First-principles data

| formula | system | theory | remark | contact hyperfine coupling to the Zn-67 nucleus [MHz] | ⁶⁷Zn hyperfine principal value (smallest in magnitude) [MHz] | intermediate-magnitude ⁶⁷Zn A-tensor principal component [MHz] | largest-magnitude principal value of the ⁶⁷Zn hyperfine tensor [MHz] |
|---|---|---|---|---|---|---|---|
| a-InGaZnO4 model prepared by cooling at 270 K/ps | Zn atom (neighbours O at 1.90, 2.01 and 2.04 Å; H at 1.63 Å; nearest metal Zn at 2.68 Å; 1.63 Å from the defect) at an O vacancy holding one H (charge 0; as H on metal; the missing O was bonded to 1 In, 1 Ga and 2 Zn; nearest metals Zn at 1.7 Å, In at 2.1 Å, Ga at 2.3 Å, Zn at 2.4 Å and In at 3.4 Å) | r2SCAN | not checked against measurements; a learned potential made the glass; it may ionize in a larger cell; the isotropic part lacks core polarization; this form is never the stable one in HSE06 | 95.0 | 89.0 | 91.0 | 103 |
| amorphous Ga-Zn-O with Ga:Zn = 1:5 | Zn atom (neighbours O at 1.90, 1.90, 2.09 and 2.13 Å; nearest metal Ga at 2.74 Å; 2.23 Å from the defect) at an O vacancy (charge +1; the missing O was bonded to 1 Ga and 3 Zn; nearest metals Ga at 1.5 Å, Zn at 1.9 Å, Zn at 2.2 Å, Zn at 2.3 Å and Zn at 3.4 Å) | LAK on r²SCAN geometries | not checked against measurements; a learned potential made the glass; the isotropic part lacks core polarization; this form is never the stable one in HSE06 | -14.0 | -11.7 | -13.9 | -16.4 |